{"compound": "CoRh2Sc3", "space_group": "P4/mmm", "method": "r²SCAN", "Vzz at the Co nucleus [×10²¹ V/m²]": 0.68, "(Vxx − Vyy)/Vzz at the Co site": 0.00, "magnitude of CQ(Co) [MHz]": 6.88, "max. NQR freq. (Co) [MHz]": 1.47}
{"compound": "Bi2CuSbO6", "space_group": "P21/c", "method": "r²SCAN", "Vzz at the Bi nucleus [×10²¹ V/m²]": 6.76, "(Vxx − Vyy)/Vzz at the Bi site": 0.69, "magnitude of CQ(Bi) [MHz]": 68.9, "max. NQR freq. (Bi) [MHz]": 11.0, "Vzz at the Cu nucleus [×10²¹ V/m²]": -8.41, "(Vxx − Vyy)/Vzz at the Cu site": 0.96}
{"compound": "AgLi3Np2S6", "space_group": "C2/m", "method": "r²SCAN", "Vzz at the Ag nucleus [×10²¹ V/m²]": 2.95, "(Vxx − Vyy)/Vzz at the Ag site": 0.16}
{"compound": "B2Co5Mg2V", "space_group": "P4/mbm", "method": "r²SCAN", "Vzz at the Mg nucleus [×10²¹ V/m²]": -0.35, "(Vxx − Vyy)/Vzz at the Mg site": 0.28, "magnitude of CQ(Mg) [MHz]": 1.70, "max. NQR freq. (Mg) [MHz]": 0.503, "Vzz at the V nucleus [×10²¹ V/m²]": -2.96, "(Vxx − Vyy)/Vzz at the V site": 0.06}
{"compound": "AgNbRb2S4", "space_group": "Fddd", "method": "r²SCAN+rVV10", "Vzz at the Rb nucleus [×10²¹ V/m²]": 1.60, "(Vxx − Vyy)/Vzz at the Rb site": 0.22, "magnitude of CQ(Rb) [MHz]": 5.18, "max. NQR freq. (Rb) [MHz]": 2.61, "Vzz at the Ag nucleus [×10²¹ V/m²]": -5.02, "(Vxx − Vyy)/Vzz at the Ag site": 0.20}
{"compound": "BaBr6Th", "space_group": "Pmma", "method": "r²SCAN+rVV10", "Vzz at the Ba nucleus [×10²¹ V/m²]": 5.67, "(Vxx − Vyy)/Vzz at the Ba site": 0.41, "magnitude of CQ(Ba) [MHz]": 32.4, "max. NQR freq. (Ba) [MHz]": 16.6, "Vzz at the Th nucleus [×10²¹ V/m²]": 11.0, "(Vxx − Vyy)/Vzz at the Th site": 0.36}
{"compound": "vacancy-ordered double perovskite Br6Cs2Pt", "space_group": "Fm-3m", "method": "r²SCAN+rVV10", "Vzz at the Cs nucleus [×10²¹ V/m²]": 0.00, "Vzz at the Pt nucleus [×10²¹ V/m²]": 0.00, "Vzz at the Br nucleus [×10²¹ V/m²]": 56.9, "(Vxx − Vyy)/Vzz at the Br site": 0.00, "magnitude of CQ(Br) [MHz]": 425, "max. NQR freq. (Br) [MHz]": 212}
{"compound": "Au2InSn2", "space_group": "P2_1/m", "method": "r²SCAN", "Vzz at the In nucleus [×10²¹ V/m²]": -3.57, "(Vxx − Vyy)/Vzz at the In site": 0.40, "magnitude of CQ(In) [MHz]": 66.7, "max. NQR freq. (In) [MHz]": 11.0}
{"compound": "CuHfInS4", "space_group": "Imma", "method": "r²SCAN", "Vzz at the Cu nucleus [×10²¹ V/m²]": -1.66, "(Vxx − Vyy)/Vzz at the Cu site": 0.80, "magnitude of CQ(Cu) [MHz]": 8.86, "max. NQR freq. (Cu) [MHz]": 4.88, "Vzz at the In nucleus [×10²¹ V/m²]": 7.81, "(Vxx − Vyy)/Vzz at the In site": 0.08}
{"compound": "C17H13F4NOS", "space_group": "P-1", "method": "r²SCAN+rVV10", "Vzz at the O nucleus [×10²¹ V/m²]": -13.6, "(Vxx − Vyy)/Vzz at the O site": 0.40, "magnitude of CQ(O) [MHz]": 8.42, "max. NQR freq. (O) [MHz]": 2.45, "Vzz at the N nucleus [×10²¹ V/m²]": -9.23, "(Vxx − Vyy)/Vzz at the N site": 0.14}
{"compound": "AgCuSe3Ti", "space_group": "P2_1/m", "method": "r²SCAN", "Vzz at the Ag nucleus [×10²¹ V/m²]": 8.63, "(Vxx − Vyy)/Vzz at the Ag site": 0.17, "Vzz at the Cu nucleus [×10²¹ V/m²]": 0.81, "(Vxx − Vyy)/Vzz at the Cu site": 0.43, "magnitude of CQ(Cu) [MHz]": 4.29, "max. NQR freq. (Cu) [MHz]": 2.21}
{"compound": "ordered CsK0.5Li0.5Te", "space_group": "Ibam", "method": "r²SCAN+rVV10", "Vzz at the Cs nucleus [×10²¹ V/m²]": 5.69, "(Vxx − Vyy)/Vzz at the Cs site": 0.61, "magnitude of CQ(Cs) [MHz]": 0.472, "max. NQR freq. (Cs) [MHz]": 0.097, "Vzz at the K nucleus [×10²¹ V/m²]": -2.15, "(Vxx − Vyy)/Vzz at the K site": 0.45}
{"compound": "HfLa2N2Se2", "space_group": "I4/mmm", "method": "r²SCAN", "Vzz at the Se nucleus [×10²¹ V/m²]": 2.88, "(Vxx − Vyy)/Vzz at the Se site": 0.00}
{"compound": "Cu2F9LiRb3", "space_group": "P-3m1", "method": "r²SCAN", "Vzz at the Li nucleus [×10²¹ V/m²]": -0.106, "(Vxx − Vyy)/Vzz at the Li site": 0.25, "magnitude of CQ(Li) [MHz]": 0.103, "max. NQR freq. (Li) [MHz]": 0.052, "Vzz at the Cu nucleus [×10²¹ V/m²]": -13.4, "(Vxx − Vyy)/Vzz at the Cu site": 0.03}
{"compound": "Nb3O24P6Si", "space_group": "R3", "method": "r²SCAN", "Vzz at the Si nucleus [×10²¹ V/m²]": 0.032, "(Vxx − Vyy)/Vzz at the Si site": 0.00}
{"compound": "B4CaW", "space_group": "P6/mmm", "method": "r²SCAN", "Vzz at the Ca nucleus [×10²¹ V/m²]": -2.39, "(Vxx − Vyy)/Vzz at the Ca site": 0.00, "magnitude of CQ(Ca) [MHz]": 2.36, "max. NQR freq. (Ca) [MHz]": 0.506, "Vzz at the W nucleus [×10²¹ V/m²]": -3.89, "(Vxx − Vyy)/Vzz at the W site": 0.00}
{"compound": "C18H10F8N2O2", "space_group": "C2/c", "method": "r²SCAN+rVV10", "Vzz at the O nucleus [×10²¹ V/m²]": -14.1, "(Vxx − Vyy)/Vzz at the O site": 0.34, "magnitude of CQ(O) [MHz]": 8.75, "max. NQR freq. (O) [MHz]": 2.57, "Vzz at the N nucleus [×10²¹ V/m²]": -8.09, "(Vxx − Vyy)/Vzz at the N site": 0.03}
{"compound": "AuInS2", "space_group": "R-3m", "method": "r²SCAN", "Vzz at the In nucleus [×10²¹ V/m²]": 2.18, "(Vxx − Vyy)/Vzz at the In site": 0.00, "magnitude of CQ(In) [MHz]": 40.7, "max. NQR freq. (In) [MHz]": 6.78, "Vzz at the S nucleus [×10²¹ V/m²]": 4.25, "(Vxx − Vyy)/Vzz at the S site": 0.00}
{"compound": "AgScSn", "space_group": "P6_3mc", "method": "r²SCAN", "Vzz at the Sn nucleus [×10²¹ V/m²]": 6.06, "(Vxx − Vyy)/Vzz at the Sn site": 0.00}
{"compound": "InO4Sb", "space_group": "P2_1/c", "method": "r²SCAN", "Vzz at the In nucleus [×10²¹ V/m²]": 11.4, "(Vxx − Vyy)/Vzz at the In site": 0.48, "magnitude of CQ(In) [MHz]": 213, "max. NQR freq. (In) [MHz]": 34.8, "Vzz at the Sb nucleus [×10²¹ V/m²]": -12.5, "(Vxx − Vyy)/Vzz at the Sb site": 0.26}
{"compound": "Ca2MgPt3", "space_group": "R-3m", "method": "r²SCAN", "Vzz at the Ca nucleus [×10²¹ V/m²]": -0.07, "(Vxx − Vyy)/Vzz at the Ca site": 0.00, "magnitude of CQ(Ca) [MHz]": 0.071, "max. NQR freq. (Ca) [MHz]": 0.015, "Vzz at the Mg nucleus [×10²¹ V/m²]": -2.58, "(Vxx − Vyy)/Vzz at the Mg site": 0.00}
{"compound": "F4LaRb", "space_group": "P4/mmm", "method": "r²SCAN", "Vzz at the Rb nucleus [×10²¹ V/m²]": -7.48, "(Vxx − Vyy)/Vzz at the Rb site": 0.00, "magnitude of CQ(Rb) [MHz]": 24.2, "max. NQR freq. (Rb) [MHz]": 12.1, "Vzz at the La nucleus [×10²¹ V/m²]": 6.86, "(Vxx − Vyy)/Vzz at the La site": 0.00}
{"compound": "NaZnFe2(PO4)3", "space_group": "P212121", "method": "r²SCAN+U", "Vzz at the Na nucleus [×10²¹ V/m²]": 0.61, "(Vxx − Vyy)/Vzz at the Na site": 0.98, "magnitude of CQ(Na) [MHz]": 1.53, "max. NQR freq. (Na) [MHz]": 0.880, "Vzz at the Zn nucleus [×10²¹ V/m²]": 3.68, "(Vxx − Vyy)/Vzz at the Zn site": 0.46}
{"compound": "Ca2CuLaSr", "space_group": "P4/mmm", "method": "r²SCAN", "Vzz at the Sr nucleus [×10²¹ V/m²]": 1.40, "(Vxx − Vyy)/Vzz at the Sr site": 0.00, "magnitude of CQ(Sr) [MHz]": 10.3, "max. NQR freq. (Sr) [MHz]": 1.72, "Vzz at the Ca nucleus [×10²¹ V/m²]": -4.34, "(Vxx − Vyy)/Vzz at the Ca site": 0.09}